First-principles data

gold gallium tin antimonide Au₄GaSnSb₂ in I4/mmm, #139, (100) slab, 14.0-Å-thick slab by r²SCAN (remark: doubtful) → DOS near EF (about ±0.2 eV) 0.457 states/eV per atom
ReCoSi in P-62m by GGA-PBEsol → atomic volume 12.0 A^3/atom
La₈Ge₅Te in I4̄, #82, neutral lanthanum vacancy defect (Vac_La) (9-fold site), relative to the pure elements, supercell of 28 atoms by GGA-PBEsol → formation energy E_f 2.33 eV
zirconium iron phosphide ZrFe₄P₂ in P4₂/mnm, #136 by GGA-PBEsol → DOS near EF (about ±0.4 eV) 1.096 states/eV per atom, DOS spin polarization near EF -2.89 %, highest spin magnetic moment among all atomic sites 0.286 Bohr magnetons
zirconium nickel silicide Zr₂NiSi₂ in C2/m, #12, (010) slab, 7.7-Å-thick slab by HSE → DOS near EF (about ±0.2 eV) 0.454 states/eV per atom
Cu2Al2S3Se in C2, Co substituting for Cu, 1 in 8 by r²SCAN → substitution energy 0.61 eV
CdSnSiO₅ in C2/c, #15, neutral antisite silicon on the tin sublattice (Si_Sn), relative to the pure elements, supercell of 48 atoms by r²SCAN → formation energy E_f -2.25 eV
Rb2AuCuTe2, (100) film, about 8 Å thick (on the ordered crystal's own axes), with Cs for the outermost Rb by HSE → absorptance of the freestanding film at 193 nm 12.15 %
In₃Ga₃SeTe₅ in Cm, #8 by r²SCAN+D3(BJ) → atomic volume 32.1 A^3/atom
Fe2Co2Pd, (101) film, about 11 Å thick (on the ordered crystal's own axes) by N12 → WF 4.04 eV
V₃WCr intermetallic in C2/m, #12 by PET-OMat-S (machine-learned potential) → formation energy -0.04 eV atom⁻¹
Zr₃Zn₄In₂ intermetallic in C2/m, #12, (010) slab, 8.8-Å-thick slab by GGA-PBEsol → calculated electronic band gap 0.00 eV
ZrTiO4 in I-4m2 by HSE06+BSE → binding energy E_bind of the lowest momentum-direct exciton 0.616 eV, refractive index n at 589 nm with electron-hole interaction 2.341; vs experimental value: ZrTiO4 (Pbcn): refractive index 2.2 (film, at 500 nm)
Sr₂HgAsSb in Cmc2₁, #36, (110) slab, 8.8-Å-thick slab by HSE → calculated electronic band gap 1.05 eV
ScSbO₄ in P2₁/c, #14, (001) slab, 5.3-Å-thick slab by r²SCAN → surface energy per unit area 1.47 J m-2
SrMg₉Y₂ intermetallic in C2/m, #12, lead replacing magnesium (Pb_Mg) (site 2 of 3), substitution level 1/27 by GGA-PBEsol → DOS near EF (about ±0.4 eV) 0.803 states/eV per atom